{"formula": "HfRu2Ti2V2Zr", "sg": "No. 115", "xc": "PET-OMat-S (machine-learned potential)", "formation energy [eV per atom]": -0.27}